H at the Σ11 (113)[1-10] symmetric tilt grain boundary in bcc Mo, one solute atom per 0.99 nm²; PBEsol (remark: the same calculation in r2SCAN missed its lab check); segregation energy from an interstitial site in bulk Mo (negative if bound) (most stable site) -1.00 eV
C solute atom at a CSL interface of Mo(110) and Ru(0001), one solute atom per 1.05 nm², matched at 15:16 surface cells, rotated by 24.7°, Ru strained by 3% and 0.9%; RPBE (remark: not checked against measurements; an idealized interface, with no sites tried inside the Ru); segregation energy from an interstitial site in bulk Mo (negative if bound) (most stable site) -1.06 eV
hydrogen at the coincidence-lattice interface of molybdenum (110) with the titanium-terminated (111) face of TiN, most stable interstitial site, one solute atom per 0.98 nm², matched at 14:13 surface cells, rotated by 0.8°, TiN strained by 0.2% and -2.7%; r2SCAN (remark: not checked against measurements; an idealized interface, with no sites tried inside the TiN); segregation energy from an interstitial site in bulk Mo (negative if bound) -1.05 eV
boron at the coincidence-lattice interface between Mo(110) and the N-terminated (000-1) face of wurtzite-structure AlN, most stable interstitial site, one solute atom per 0.84 nm², matched at 6:5 surface cells, rotated by 19.5°, AlN strained by 1.4% and -0.6%; r2SCAN (remark: not checked against measurements; an idealized interface, with no sites tried inside the AlN); segregation energy from an interstitial site in bulk Mo (negative if bound) -1.43 eV
B at the Mo(110)/TaN(0001) coincidence interface with Ta-terminated WC-type TaN, substituting for Mo 0.8 Å from the interface plane, one solute atom per 1.05 nm², matched at 15:14 surface cells, rotated by 0.4°, TaN strained by 1.4% and -0.7%; r2SCAN (remark: not checked against measurements; an idealized interface, with no sites tried inside the TaN); segregation energy from an interstitial site in bulk Mo (negative if bound) -0.46 eV
C at the coincidence interface of Mo(110) with Si-terminated 3C-SiC(111), one solute atom per 0.84 nm², matched at 6:5 surface cells, rotated by 19.5°, SiC strained by 2.3% and 0.2%; r2SCAN (remark: not checked against measurements; an idealized interface, with no sites tried inside the SiC); segregation energy from an interstitial site in bulk Mo (negative if bound) (most stable site) -1.55 eV
interfacial B in the Mo(110)/SiO2(0001) coincidence interface (crystalline SiO2, α-quartz structure, O-terminated), one solute atom per 1.19 nm², matched at 17:6 surface cells, rotated by 4.7°, SiO2 strained by -0.9% and -4.3%; RPBE (remark: not checked against measurements; an idealized interface, with no sites tried inside the SiO2; the partner has distorted); segregation energy from an interstitial site in bulk Mo (negative if bound) (most stable site) -1.64 eV